Calculated properties

With r2SCAN, we obtain for YRu2GeP (I4mm) (remark: metallic, and in good metals electrons carry most of the heat) an electronic part of the thermal conductivity at 300 K derived from the electrical resistivity via the W–F law of 50 W m⁻¹ K⁻¹, a K/μ of 1.74, a longitudinal elastic wave velocity (vl) of 6.01 km s⁻¹, a transverse elastic wave velocity vt of 3.43 km s⁻¹, an average elastic wave velocity vm of 3.81 km s⁻¹, a Debye temperature (ΘD) of 445 K and a minimum phonon thermal conductivity of 1.1 W m⁻¹ K⁻¹. With r2SCAN+rVV10, we obtain for YB (R-3m) (remark: metallic, and in good metals electrons carry most of the heat) a charge-carrier thermal conductivity LσT at 300 K calculated with r²SCAN of 17 W m⁻¹ K⁻¹, a K/μ of 2.71, a longitudinal elastic wave velocity (vl) of 5.08 km s⁻¹, a transverse elastic wave velocity vt of 2.53 km s⁻¹, an average elastic wave velocity vm of 2.83 km s⁻¹, a Debye temperature (ΘD) of 328 K and a minimum phonon thermal conductivity of 0.85 W m⁻¹ K⁻¹.